Computed values

We ran DFT (r2SCAN) on a free-standing (100) nanofilm (thickness 0.21 nm) of dimolybdenum nitride (Mo2N) [I41/amd, No. 141] (1-atomic-layer slab, [010] transport direction, 300 K) (remark: not checked against measurements; magnetic here, unlike the bulk, perhaps spuriously) and found that its G_ball/W is 2.77 G₀/nm, its ballistic electrical conductance divided by cross-section area is 1.01 ×10¹⁵ S/m², its ballistic G/A as a fraction of the bulk value is 1.09, its conductivity ratio σ/σ_bulk assuming equal, constant relaxation times is 1.11 and its relative contribution of the higher-conductance spin channel to the ballistic conductance is 50 %. When a free-standing (10-10) nanofilm (thickness 0.8 nm) of Pt2Al3 [P-3m1, No. 164] (7-atomic-layer slab, Al termination on both surfaces, 300 K, current ∥ [1-210]) is calculated with PBEsol on rescaled r2SCAN geometries (remark: not checked against measurements), the width-normalized ballistic conductance at ΔE_F = -0.2 eV is 3.29 G₀/nm, the width-normalized ballistic conductance at ΔE_F = -0.1 eV is 3.05 G₀/nm, the width-normalized ballistic conductance at ΔE_F = +0.1 eV is 2.99 G₀/nm and the width-normalized ballistic conductance at ΔE_F = +0.2 eV is 4.71 G₀/nm. When a free-standing 1.16 nm thick (101) film of Al3Hf [I4/mmm] (D022 structure, 13 atomic layers, both faces Al-terminated and cut 0.90 Å above the next Al layer, 300 K, current along [1-1-1]) is calculated with PBEsol + non-self-consistent spin-orbit coupling on rescaled r2SCAN geometries (remark: not checked against measurements; partly reconstructed from the ideal cut), the width-normalized ballistic conductance at ΔE_F = -0.2 eV is 6.80 G₀/nm, the width-normalized ballistic conductance at ΔE_F = -0.1 eV is 6.20 G₀/nm, the width-normalized ballistic conductance at ΔE_F = +0.1 eV is 4.28 G₀/nm and the width-normalized ballistic conductance at ΔE_F = +0.2 eV is 3.75 G₀/nm. We ran PBEsol on rescaled r2SCAN geometries on a free-standing (112) nanofilm (thickness 0.91 nm) of titanium trialuminide (Al3Ti) [I4/mmm, No. 139] (D0₂₂ (tI8) phase, 4-atomic-layer film, temperature 300 K, current flowing along [11-1]) (remark: not checked against measurements; functionals differ widely on its moments) and found that its width-normalized ballistic conductance at ΔE_F = -0.2 eV is 5.45 G₀/nm, its width-normalized ballistic conductance at ΔE_F = -0.1 eV is 5.96 G₀/nm, its width-normalized ballistic conductance at ΔE_F = +0.1 eV is 4.88 G₀/nm and its width-normalized ballistic conductance at ΔE_F = +0.2 eV is 4.46 G₀/nm. When a free-standing (100) nanofilm (thickness 1.79 nm) of tantalum monocarbide (TaC) [Fm-3m, No. 225] (8 atomic layers thick, [001] transport direction, T = 300 K) is calculated with PBEsol + non-self-consistent spin-orbit coupling on rescaled r2SCAN geometries (remark: not checked against measurements), the width-normalized ballistic conductance at ΔE_F = -0.2 eV is 19.9 G₀/nm, the width-normalized ballistic conductance at ΔE_F = -0.1 eV is 20.5 G₀/nm, the width-normalized ballistic conductance at ΔE_F = +0.1 eV is 21.8 G₀/nm and the width-normalized ballistic conductance at ΔE_F = +0.2 eV is 22.7 G₀/nm. When a free-standing (010) nanofilm (thickness 0.62 nm) of titanium disilicide (TiSi2) [Fddd, No. 70] (a < b < c, 9 atomic layers thick, both surfaces Si-terminated and cut 0.72 Å above the next Ti layer, ordered O adlayer of 4.9 atoms/nm² on the top surface, transport along [100] at 300 K) is calculated with RPBE on rescaled r2SCAN geometries (remark: not checked against measurements; very sensitive to the Fermi level), the width-normalized ballistic conductance at ΔE_F = -0.2 eV is 2.42 G₀/nm, the width-normalized ballistic conductance at ΔE_F = -0.1 eV is 1.76 G₀/nm, the width-normalized ballistic conductance at ΔE_F = +0.1 eV is 2.97 G₀/nm and the width-normalized ballistic conductance at ΔE_F = +0.2 eV is 2.99 G₀/nm. When a free-standing (100) nanofilm (thickness 0.42 nm) of Cu3Al [Pmmn, No. 59] (a shorter than b, 2 atomic layers, 300 K, current along [001]) is calculated with PBEsol on rescaled r2SCAN geometries (remark: not checked against measurements), the width-normalized ballistic conductance at ΔE_F = -0.2 eV is 4.80 G₀/nm, the width-normalized ballistic conductance at ΔE_F = -0.1 eV is 5.40 G₀/nm, the width-normalized ballistic conductance at ΔE_F = +0.1 eV is 6.82 G₀/nm and the width-normalized ballistic conductance at ΔE_F = +0.2 eV is 6.68 G₀/nm. We ran PBEsol on rescaled r2SCAN geometries on a free-standing 0.66 nm thick (112) film of NbP [I41md] (6 atomic layers, unlike faces with the top one Nb-terminated, with 3.4 Cl atoms/nm² adsorbed in an ordered layer on the top face, 300 K, current along [11-1]) (remark: not checked against measurements; functionals differ widely on its moments) and found that its G_ball/W is 2.37 G₀/nm, its ballistic electrical conductance divided by cross-section area is 0.282 ×10¹⁵ S/m², its ballistic G/A as a fraction of the bulk value is 7.34, its conductivity ratio σ/σ_bulk assuming equal, constant relaxation times is 4.01 and its ballistic conductance normalized to the clean-film value in the same crystallographic direction is 0.696. When a free-standing (0001) nanofilm (thickness 2.32 nm) of vanadium disilicide (VSi2) [P6222, No. 180] (11 atomic layers thick, [10-10] transport direction, T = 300 K) is calculated with DFT (r2SCAN) (remark: not checked against measurements; magnetic here, unlike the bulk, perhaps spuriously), the width-normalized ballistic conductance at ΔE_F = -0.2 eV is 8.91 G₀/nm, the width-normalized ballistic conductance at ΔE_F = -0.1 eV is 8.27 G₀/nm, the width-normalized ballistic conductance at ΔE_F = +0.1 eV is 8.27 G₀/nm and the width-normalized ballistic conductance at ΔE_F = +0.2 eV is 8.85 G₀/nm. We ran PBEsol on rescaled r2SCAN geometries on a free-standing (0001) nanofilm (thickness 3.02 nm) of molybdenum phosphide (MoP) [P-6m2, No. 187] (thickness 19 atomic layers, two Mo-terminated surfaces, plus an ordered top-side N adlayer, areal density 5.5 at./nm², T = 300 K, I ∥ [1-100]) (remark: not checked against measurements) and found that its G_ball/W is 20.7 G₀/nm, its ballistic electrical conductance divided by cross-section area is 0.534 ×10¹⁵ S/m², its ballistic G/A as a fraction of the bulk value is 0.861, its conductivity ratio σ/σ_bulk assuming equal, constant relaxation times is 0.561 and its ballistic conductance normalized to the clean-film value in the same crystallographic direction is 0.850. We ran PBEsol on rescaled r2SCAN geometries on a free-standing 0.65 nm thick (111) film of HfN [Fm-3m] (5 atomic layers, both faces Hf-terminated, 300 K, current along [1-21]) (remark: not checked against measurements) and found that its G_ball/W is 8.15 G₀/nm, its ballistic electrical conductance divided by cross-section area is 0.975 ×10¹⁵ S/m², its ballistic G/A as a fraction of the bulk value is 0.830, its conductivity ratio σ/σ_bulk assuming equal, constant relaxation times is 0.272 and its majority-spin fraction of the ballistic conductance is 59 %. We ran RPBE on rescaled r2SCAN geometries on a free-standing 0.62 nm thick (110) film of CoSi [P213] (12 atomic layers, both faces Si-terminated and cut 0.58 Å above the next Co/Si layer, with 3.7 Cl atoms/nm² adsorbed in an ordered layer on the top face, 300 K, current along [001]) (remark: not checked against measurements; functionals differ widely on its moments) and found that its G_ball/W is 2.51 G₀/nm, its ballistic electrical conductance divided by cross-section area is 0.309 ×10¹⁵ S/m², its ballistic G/A as a fraction of the bulk value is 4.10, its conductivity ratio σ/σ_bulk assuming equal, constant relaxation times is 4.20, its majority-spin fraction of the ballistic conductance is 63 % and its ballistic conductance normalized to the clean-film value in the same crystallographic direction is 0.867. When a free-standing (110) nanofilm (thickness 3.1 nm) of PtAl [P213, No. 198] (54-atomic-layer slab, Al-terminated on both sides, unrelaxed spacing of 0.65 Å to the subsurface Al/Pt layer, T = 300 K, transport along [1-10]) is calculated with PBEsol on rescaled r2SCAN geometries (remark: not checked against measurements), the width-normalized ballistic conductance at ΔE_F = -0.2 eV is 12.5 G₀/nm, the width-normalized ballistic conductance at ΔE_F = -0.1 eV is 11.4 G₀/nm, the width-normalized ballistic conductance at ΔE_F = +0.1 eV is 10.7 G₀/nm and the width-normalized ballistic conductance at ΔE_F = +0.2 eV is 9.66 G₀/nm. We ran DFT (r2SCAN) on a free-standing (111) nanofilm (thickness 0.74 nm) of trimolybdenum silicide (Mo3Si) [Pm-3n, No. 223] (11-atomic-layer slab, Si termination on both surfaces, 300 K, current ∥ [1-21]) (remark: not checked against measurements) and found that its width-normalized ballistic conductance at ΔE_F = -0.2 eV is 3.81 G₀/nm, its width-normalized ballistic conductance at ΔE_F = -0.1 eV is 3.28 G₀/nm, its width-normalized ballistic conductance at ΔE_F = +0.1 eV is 1.96 G₀/nm and its width-normalized ballistic conductance at ΔE_F = +0.2 eV is 1.88 G₀/nm. When a free-standing (111) nanofilm (thickness 0.42 nm) of osmium monosilicide (OsSi) [Pm-3m, No. 221] (5-atomic-layer slab, Si termination on both surfaces, 300 K, current ∥ [1-21]) is calculated with PBEsol + non-self-consistent spin-orbit coupling on rescaled r2SCAN geometries (remark: not checked against measurements), the G_ball/W is 4.90 G₀/nm, the ballistic electrical conductance divided by cross-section area is 0.896 ×10¹⁵ S/m², the ballistic G/A as a fraction of the bulk value is 2.61 and the conductivity ratio σ/σ_bulk assuming equal, constant relaxation times is 1.56. We ran DFT (r2SCAN) on a free-standing (001) nanofilm (thickness 0.59 nm) of tantalum arsenide (TaAs) [I41md, No. 109] (4 atomic layers thick, inequivalent surfaces, Ta-terminated top covered by an ordered hydrogen overlayer at 8.4 atoms nm⁻², T = 300 K, current ∥ the more conductive in-plane ⟨100⟩ axis) (remark: not checked against measurements; magnetic here, unlike the bulk, perhaps spuriously; functionals differ widely on its moments) and found that its G_ball/W is 2.73 G₀/nm, its ballistic electrical conductance divided by cross-section area is 0.361 ×10¹⁵ S/m², its ballistic G/A as a fraction of the bulk value is 8.85, its conductivity ratio σ/σ_bulk assuming equal, constant relaxation times is 6.61, its majority-spin fraction of the ballistic conductance is 54 % and its ballistic conductance normalized to the clean-film value in the same crystallographic direction is 0.616.